Relaxed structures from a DFT study of the reaction CCCHCC* → CCCCC* + H* on Al/Co-terminated CoAl(110) precovered with 3.3 I per nm²

They can include metastable forms and reference structures, such as a clean host or a free molecule. Learned potentials proposed many of the starting structures, and made any amorphous part.

A slab (Al32Co32I3), relaxed in rev-vdW-DF2 with the first 32 atoms held:
67
Lattice="9.8332 0 0 -3.2777 9.2708 0 0 0 22.5" pbc="T T F"
Al 0 0 6
Co 2.458 0 6
Al 4.917 0 6
Co 7.375 0 6
Co -0.819 2.318 6
Al 1.639 2.318 6
Co 4.097 2.318 6
Al 6.555 2.318 6
Al -1.639 4.635 6
Co 0.819 4.635 6
Al 3.278 4.635 6
Co 5.736 4.635 6
Co -2.458 6.953 6
Al 0 6.953 6
Co 2.458 6.953 6
Al 4.917 6.953 6
Co 0.819 1.159 8.007
Al 3.278 1.159 8.007
Co 5.736 1.159 8.007
Al 8.194 1.159 8.007
Al 0 3.477 8.007
Co 2.458 3.477 8.007
Al 4.917 3.477 8.007
Co 7.375 3.477 8.007
Co -0.819 5.794 8.007
Al 1.639 5.794 8.007
Co 4.097 5.794 8.007
Al 6.555 5.794 8.007
Al -1.639 8.112 8.007
Co 0.819 8.112 8.007
Al 3.278 8.112 8.007
Co 5.736 8.112 8.007
Co 2.449 0.004 9.995
Al 4.917 0 9.999
Al 1.647 2.312 10.016
Co 4.09 2.326 9.995
Al 6.556 2.319 10.024
Co 9.011 2.31 9.998
Al -1.639 4.636 10.01
Co 0.826 4.641 9.998
Co 5.729 4.63 9.998
Co 2.465 6.946 9.995
Co -2.455 6.961 9.998
Al -0.001 6.952 10.024
Al 4.908 6.959 10.016
Co 4.107 9.267 9.995
Al 0 0 10.058
Al 3.278 4.636 10.057
Co 5.738 1.162 11.924
Co 0.818 8.11 11.924
Co 0.847 1.202 12.004
Co 2.427 3.436 12.005
Al 0 3.477 11.983
Co 7.391 3.5 12.004
Co -0.836 5.771 12.004
Co 4.129 5.835 12.004
Al 6.556 5.794 11.983
Co 5.709 8.069 12.005
Al 3.343 1.113 12.083
Al 8.191 1.148 12.1
Al 4.907 3.47 12.1
Al 1.648 5.801 12.1
Al -1.636 8.124 12.1
Al 3.213 8.158 12.083
I 1.669 2.298 14.24
I -1.638 4.635 14.209
I 4.887 6.974 14.24
